Within rev-vdW-DF2, the band of the bend of OH bonded to Si (mixed with the antisymmetric Si-N stretch of NH bonded to two Si; Si-O stretch of OH bonded to Si; 9 modes per cell) on β-Si$_{3}$N$_{4}$(0001) covered with OH (6.0 nm⁻²) and NH (6.0 nm⁻²) (lateral cell size 1.5 nm²) (remark: not checked against measurements) is found to have an infrared intensity per cell for polarization perpendicular to the surface of 220 km/mol.